DFT (r2SCAN) gives a thin (001)-oriented layer of Y5AuTe4 (about 9 Å thick (on the ordered crystal's own axes), with Gd for the outermost Y) a magnetic moment of 2.50 μB per atom. DFT (r2SCAN) predicts that CsGdTe4 (space group P4/nbm, No. 125) has a magnetic moment of 1.17 μB per atom. DFT (LDA) gives FePd3Cu (space group Cmcm, No. 63) a magnetic moment of 0.78 μB per atom. DFT-PBEsol predicts that the (001) surface of rock-salt CrN (space group Fm-3m) (18.2 Å film) (remark: not the ground state; doubtful: the cell isn't fully relaxed) has a magnetic moment of 0.79 μB per atom. DFT (r2SCAN) gives MnFe3Co2(010) surface (space group Cmmm, No. 65) (17.9 Å film) a magnetic moment of 2.50 μB per atom. DFT-PBEsol gives a thin (11-20)-oriented layer of BaRhTeO6 (about 8 Å thick (on the ordered crystal's own axes), with S for the outermost O) a magnetic moment of 0.04 μB per atom. HSE03 gives the (11-20) surface of Mn2AuC (space group R-3m) (5.8 Å film) a magnetic moment of 1.70 μB per atom. DFT (r2SCAN) gives A-type Tb2O3(0001) surface (11.5 Å film) (remark: doubtful: the cell isn't fully relaxed) a magnetic moment of 1.76 μB per atom. DFT (r2SCAN) predicts that RuNi(11-20) surface (space group P3m1, No. 156) (5.3 Å film) has a magnetic moment of 0.89 μB per atom. r2SCAN+rVV10 gives the (001) surface of Co5Ni2 (space group C2/m) (16.2 Å film) a magnetic moment of 1.54 μB per atom. DFT-PBEsol predicts that CoNiCu4(11-20) surface (space group P3m1, No. 156) (3.7 Å film) has a magnetic moment of 0.42 μB per atom. DFT-PBEsol predicts that Ag14MnAu (space group P-1, No. 2) has a magnetic moment of 0.26 μB per atom. DFT-PBEsol predicts that USi (space group Pnma) has a magnetic moment of 0.62 μB per atom. DFT-PBEsol gives a thin (100)-oriented layer of Co2PtNi3Al6 (about 12 Å thick ({102} on the underlying tetragonal axes), with Ru for the outermost Co) a magnetic moment of 0.05 μB per atom. DFT-PBEsol gives La2CoPtO6(010) surface (space group P21/c, No. 14) (11.6 Å film) a magnetic moment of 0.30 μB per atom. hybrid DFT (HSE06) gives Li4NpO5 (space group I4/m) a magnetic moment of 0.10 μB per atom. HSE12 predicts that Ti6WO12(11-20) surface (space group R-3, No. 148) (9.0 Å film) has a magnetic moment of 0.21 μB per atom. PBEsol+SOC predicts that U2Cu4As5(101) surface (space group I4/mmm, No. 139) (3.9 Å film) (remark: doubtful) has a magnetic moment of 0.14 μB per atom. DFT-PBEsol predicts that Mn6Sn2CN (space group C2/m, No. 12) has a magnetic moment of 1.26 μB per atom. r2SCAN+rVV10 gives NiAgCu5 (space group R3m, No. 160) a magnetic moment of 0.05 μB per atom. DFT (r2SCAN) predicts that a thin (001)-oriented layer of Ti3Ni (about 8 Å thick, with Pt for the outermost Ni) has a magnetic moment of 0.34 μB per atom. hybrid DFT (HSE06) gives PdNiF2(11-20) surface (space group R-3m, No. 166) (8.6 Å film) a magnetic moment of 0.50 μB per atom. DFT-PBEsol gives NiCu (space group Pnma, No. 62) a magnetic moment of 0.08 μB per atom. r2SCAN+rVV10 gives Co2PdNi4(11-20) surface (space group R-3m, No. 166) (3.8 Å film) a magnetic moment of 1.10 μB per atom. HSEsol predicts that AgSnCrSe3 (space group Cmcm, No. 63) has a magnetic moment of 0.50 μB per atom. N12 gives the (100) surface of MnCoNi2 (space group I4/mmm) (3.5 Å film) a magnetic moment of 1.69 μB per atom. r2SCAN+rVV10 predicts that γ-MnO2(001) surface (space group C2/m, No. 12) (19.6 Å film) (remark: not the ground state) has a magnetic moment of 1.00 μB per atom. DFT-PBEsol predicts that MnZnF4 (space group P21/c, No. 14) (remark: not the ground state) has a magnetic moment of 0.83 μB per atom. HSE12 predicts that Mn2Bi3(10-11) surface (space group R-3c, No. 167) (8.5 Å film) has a magnetic moment of 1.67 μB per atom. r2SCAN+D3(BJ) gives TiNbO4(100) surface (space group Pmma, No. 51) (3.9 Å film) a magnetic moment of 0.17 μB per atom. DFT-PBEsol gives a (110) film of Ti2ZnGe3 (about 8 Å thick (on the ordered crystal's own axes), with Mn for the outermost Ti) a magnetic moment of 0.28 μB per atom. DFT-PBEsol predicts that the (11-20) surface of MoCrC (space group P3m1) (5.9 Å film) has a magnetic moment of 0.18 μB per atom.